First-principles data

- Sc5MoN6 (010) (space group C2/m), film 9.3 angstroms in thickness: r2SCAN meta-GGA N(E) within ~0.2 eV of EF 0.510 states/eV per atom
- Ba2CuZn (10-11) (space group P6_3/mmc), film 11.2 angstroms in thickness: BEEF-vdW N(E) within ~0.2 eV of EF 0.978 states/eV per atom
- CoPt2O6, (10-10)-cut slab, slab thickness of about 13 Å, surface indexed in the ordered cell: BEEF-vdW N(E) within ~0.2 eV of EF 0.683 states/eV per atom, electron spin polarization in an energy window around EF -20.82 %, maximum spin magnetic moment on a single atom 2.611 μB
- Cr2CoB2 (space group P4/mbm): HSE06 hybrid DFT N(E) within ~0.2 eV of EF 0.135 states/eV per atom, electron spin polarization in an energy window around EF 23.50 %, maximum spin magnetic moment on a single atom 1.961 μB
- ZrIrNiAl (110) (space group F-43m), film 8.8 angstroms in thickness: DFT (PBEsol) N(E) within ~0.2 eV of EF 0.653 states/eV per atom
- CaCuAs (space group I41md): DFT-LDA N(E) within ~0.2 eV of EF 0.303 states/eV per atom
- BaSrPdGa (space group R3m): MVS N(E) within ~0.2 eV of EF 1.043 states/eV per atom, ⟨vF⟩ 2.921 10⁵ m/s
- Ba4Mg5Y, (110)-cut slab, approximately 12 Å thick, indexed in the ordered unit cell, with Sr on the outermost Ba sites: HSE06 hybrid DFT N(E) within ~0.2 eV of EF 0.880 states/eV per atom
- PuOBr (space group P4/nmm), (100) surface, 8.1 Å film: optPBE-vdW (remark: doubtful) N(E) within ~0.2 eV of EF 1.696 states/eV per atom, electron spin polarization in an energy window around EF 100 %
- Y3Bi2S (space group P-3m1): r2SCAN meta-GGA N(E) within ~0.2 eV of EF 0.305 states/eV per atom
- Mn2CrCGe (space group I4/mcm): HSE06 hybrid DFT N(E) within ~0.2 eV of EF 0.371 states/eV per atom, electron spin polarization in an energy window around EF -40.95 %, maximum spin magnetic moment on a single atom 2.584 μB
- ZrNi2Si (10-10) (space group P6_3/mmc), film 3.4 angstroms in thickness: HSE06 hybrid DFT N(E) within ~0.2 eV of EF 0.428 states/eV per atom
- Sr6MgAg, (100)-cut slab, t_film ≈ 9 Å, surface ∥ parent {110}_tet: HSE06 hybrid DFT N(E) within ~0.2 eV of EF 0.945 states/eV per atom
- Hf2ZrNi (110) (space group P4/mmm), film 6.7 angstroms in thickness: WC N(E) within ~0.2 eV of EF 1.267 states/eV per atom
- La4Y4Sc (space group I4/mmm): DFT (PBEsol) N(E) within ~0.2 eV of EF 1.734 states/eV per atom, isotropic shear modulus μ (Hill approximation) 20.29 GPa, VRH Young's modulus 51.36 GPa, stiffness matrix element C11 66.40 GPa, stiffness matrix element C12 13.55 GPa, stiffness matrix element C13 28.10 GPa
- Ag2Te3 (010) (space group Immm), film 4.3 angstroms in thickness: r2SCAN meta-GGA N(E) within ~0.2 eV of EF 0.456 states/eV per atom
- OsOCl2 (space group Immm): rev-vdW-DF2 N(E) within ~0.2 eV of EF 0.224 states/eV per atom, ⟨vF⟩ 8.001 10⁵ m/s
- Ru2IrCuAl2 (110) (space group P4/mmm), film 8.4 angstroms in thickness: BEEF-vdW N(E) within ~0.2 eV of EF 1.023 states/eV per atom
- BaCuSe2, (001)-cut slab, slab thickness of about 9 Å, surface indexed in the ordered cell: rev-vdW-DF2 N(E) within ~0.2 eV of EF 0.266 states/eV per atom
- Zn2Al3 (space group P-3m1), (0001) surface, 11.5 Å film: r2SCAN meta-GGA N(E) within ~0.2 eV of EF 0.421 states/eV per atom
- TaTi2SiC4 (11-20) (space group P3m1), film 8.2 angstroms in thickness: AM05 N(E) within ~0.2 eV of EF 0.231 states/eV per atom
- RhCo2Pt (space group I-4m2): DFT (PBEsol) N(E) within ~0.2 eV of EF 1.489 states/eV per atom, ⟨vF⟩ 2.523 10⁵ m/s, electron spin polarization in an energy window around EF -14.45 %, isotropic shear modulus μ (Hill approximation) 106.0 GPa, VRH Young's modulus 275.8 GPa, stiffness matrix element C11 296.7 GPa
- LiMoOsAl (110) (space group F-43m), film 8.5 angstroms in thickness: HSEsol N(E) within ~0.2 eV of EF 0.454 states/eV per atom
- SrSn2Ge2 (11-20) (space group P-3m1), film 9.6 angstroms in thickness: MS0 N(E) within ~0.2 eV of EF 0.525 states/eV per atom
- TiIr2Ga (100) (space group I4/mmm), film 6.1 angstroms in thickness: DFT (PBEsol) N(E) within ~0.2 eV of EF 0.910 states/eV per atom
- MgAuZn2 (space group I-4m2): rev-vdW-DF2 N(E) within ~0.2 eV of EF 0.249 states/eV per atom, ⟨vF⟩ 10.91 10⁵ m/s
- MgScNi (space group P4/mmm): DFT (PBEsol) N(E) within ~0.2 eV of EF 0.677 states/eV per atom
- RuCu, (11-20)-cut slab, film thickness ~8 Å: DFT-LDA N(E) within ~0.2 eV of EF 1.323 states/eV per atom
- V4Mo5 (100) (space group I4/mmm), film 9.1 angstroms in thickness: SCAN+rVV10 N(E) within ~0.2 eV of EF 1.282 states/eV per atom
- AuBi (10-10) (space group P6_3/mmc), film 15.9 angstroms in thickness: r2SCAN meta-GGA N(E) within ~0.2 eV of EF 0.384 states/eV per atom
- Zr2RhAu6 (space group C2/m), (001) surface, 12.5 Å film: HSE06 hybrid DFT N(E) within ~0.2 eV of EF 0.406 states/eV per atom
- Mg3TiRh4 (space group R-3m), (11-20) surface, 10.9 Å film: r2SCAN meta-GGA N(E) within ~0.2 eV of EF 0.452 states/eV per atom